Calculated properties

We ran WC on Ti6In2ON in No. 225 (remark: doubtful: the smearing may have much effect on the result) and found that its net magnetic moment is 0.00 μB/atom.

We ran DFT-HSE06 on Co3CuAl2 in No. 99 ((001) biaxial strain, ε = -3%) (remark: doubtful: the cell isn't fully relaxed) and found that its net magnetic moment is 0.85 μB/atom.

When ScCo3B in No. 221 is calculated with DFT (LDA), the net magnetic moment is 0.15 μB/atom.

When TbGeBi in No. 63 is calculated with DFT-HSE06, the net magnetic moment is 2.02 μB/atom.

When Cu2MnSnSSe3 in Cm is calculated with DFT (LDA), the net magnetic moment is 0.61 μB/atom.

We ran DFT-r2SCAN on PrNiO3 in R-3c and found that its net magnetic moment is 0.60 μB/atom.

We ran DFT-HSE06 on Y2FeNi in No. 123 and found that its net magnetic moment is 0.53 μB/atom.

When Sr4BiMoH4 in Cmmm is calculated with optB86b-vdW+SOC, the net magnetic moment is 0.48 μB/atom.